First-principles data

When the (001) surface of NiGe (P4/nmm) (19.2 Å film) is calculated with r²SCAN+rVV10, the surface energy is 1.64 J m-2.